With optB88-vdW//rev-vdW-DF2, we obtain for cyclo[CH2CH2CH2CH2CH] adsorbed on Si-terminated PtSi(011) (axes b < a < c) (remark: the same calculation in rev-vdW-DF2 missed its lab check) a ΔEf [CH4(g)/H2(g) reference] of 2.54 eV.